Simulation summary

A suspended (110)-oriented film, 0.81 nm in thickness, of Ni-Al compound NiAl (Pm-3m, cubic) (4-monolayer film, J ∥ [001], 300 K) was studied in RPBE on rescaled r²SCAN geometries (remark: not checked against measurements), where its width-normalized ballistic conductance at ΔEF = -0.2 eV equals 10.7 G₀/nm, its width-normalized ballistic conductance at ΔEF = -0.1 eV equals 10.6 G₀/nm, its width-normalized ballistic conductance at ΔEF = +0.1 eV equals 9.94 G₀/nm and its width-normalized ballistic conductance at ΔEF = +0.2 eV equals 9.91 G₀/nm.
Within r²SCAN with HSE06 band edges, Pb-site Ca (CaPb) in PbZrO₃ (lead zirconium oxide) (Pbam, orthorhombic) (Wyckoff site 4h, coordinated by 8 O at an average distance of 2.73 Å, under the growth conditions most favorable for the defect, Δμ_Ca = -5.67 eV and Δμ_Pb = -1.39 eV relative to the elements) (remark: not checked against measurements) is found to have a formation energy at the VBM for charge state 0 of 0.19 eV, a formation energy at the VBM for charge state -1 of 4.30 eV, a formation energy at the VBM for charge state -2 of 7.60 eV and an E_form (EF at midgap) of 0.19 eV.
A Si dangling bond (backed by three O) (charge +1; 4.5 Å into the amorphous SiO2 from the interface; nearest its centre are Si at 0.0 Å, O at 1.6 Å and O at 1.6 Å) in a stack of SiO₂ film on the Si(111) substrate was studied in PBEsol on HSE06 geometries (remark: atoms' shifts narrowly missed their lab check; one small model of the interface), where its defect-induced ΔEB(O 1s) (initial state, one atom 4.0 Å from the defect center, lower of 2 distinct values there) equals 0.63 eV and its initial-state contribution to the defect-induced O 1s binding-energy shift ΔEB of an individual atom 4.0 Å from the defect center (algebraically higher of 2 distinct shifts at that distance) equals 0.82 eV.
the gas-phase dissociative electron attachment e⁻ + GaH3(NHMe2) → GaH2(NHMe2) + H⁻ was studied in B2GP-PLYP-D3(BJ)//ωB97X-D3(BJ) (remark: not checked against measurements), where its thermochemical onset at 0 K equals 3.00 eV.
Within PBE0-D3(BJ)/SMD//B3LYP-D4, Si–Cl bond cleavage by F⁻ in Si(SiH₃)₃–Cl (a cluster model of halogen-etched silicon) in aqueous solution (associative pathway, 2 additional explicit waters, etchant concentration 1 mol/L) (remark: this method missed its lab check; rough, as its top isn't a saddle) is found to have a maximum Gibbs energy rise from the reactants or any minimum to a later transition state at 25 °C of 41.0 kJ mol⁻¹ and a log10 of the Eyring rate constant per bond (s⁻¹) at 25 °C and 1 M etchant of 5.6.
Within DFT-HSE06, Ga-site Be (BeGa) in β-Ga₂O₃ (Wyckoff letter i, multiplicity 4, bonded to 4 O, mean bond length 1.85 Å) is found to have a nearest-neighbour Be–O distance, charge state 0 of 1.62 Å, an off-center distance of the Be dopant, charge state 0 of 0.25 Å, a nearest-neighbour Be–O distance, charge state -1 of 1.64 Å and an off-center distance of the Be dopant, charge state -1 of 0.07 Å.
A vacancy–H defect pair (Va_Si–Hᵢ) in α-quartz SiO₂ (P3₂21, trigonal) (charge +1, spin 1, about C1 symmetry, nucleus: Si with 4 O at 1.61 to 1.70 Å, 3.7 Å from the atom with the most spin) was studied in DFT-HSE06 (remark: the isotropic part lacks core polarization), where its ²⁹Si isotropic hyperfine coupling constant equals -0.15 MHz and its silicon-29 dipolar hyperfine coupling constant (A∥ − A_iso)/2 equals -0.26 MHz.
gaseous NiF(acac) (name: (acetylacetonato)fluoronickel) was studied in PBE0-D3(BJ)//ωB97X-D3(BJ) (remark: the singlet is spin-contaminated, so the true gap may differ much), where its singlet–triplet splitting ΔEST (singlet minus triplet, no ZPE) equals 0.38 eV.
Within HSE06-D3(BJ)//r²SCAN+rVV10, the reaction Si-H* + RuCp2 → Si-Ru(C5H5)* + CpH (ligand exchange on a hydrogen-ended surface) on Si(100)-(2×1):H, one H per surface dimer atom (periodic surface cell, 1.18 nm²) (remark: not checked against measurements) is found to have an E_ads before reaction (negative = bound) of -0.68 eV and a reaction energy from separated reactants to separated products of 1.34 eV.
Within RPBE, a single titanium atom on the (110) face of copper (remark: the same calculation in r2SCAN+rVV10 missed its lab check on metal adatoms; the adatom is metastable, as it's lower once it enters or rearranges the surface) is found to have an adsorption energy referenced to the isolated gas-phase atom (negative if bound) of -3.586 eV.
Within ωB97M-V/SMD//B3LYP-D4, the first transition state (TS1) for OH⁻ attack on Si(GeH₃)(OH)₂-GeH₃ (a cluster representing SiGe) leading to Si–Ge bond rupture in water (3 further explicit waters, etchant at 1 mol/L, associative path; at this point: Si-O forms) is found to have a WBI of the Si–Ge bond to the leaving group of 0.88, an intrinsic atomic orbital (IAO) charge on the Si center of 1.19 e, an IAO atomic charge on the departing Ge atom of 0.14 e and a WBI of the forming Si–O bond of 0.16.
Within DFT-PBEsol, scandium-doped wurtzite GaN (33.3% of cation sites) ((0001) film, +3% epitaxial strain, one Ga₃₂Sc₁₆N₄₈ SQS supercell) (remark: not checked against measurements) is found to have an a lattice parameter of 3.398 Å and a c lattice parameter of 5.008 Å.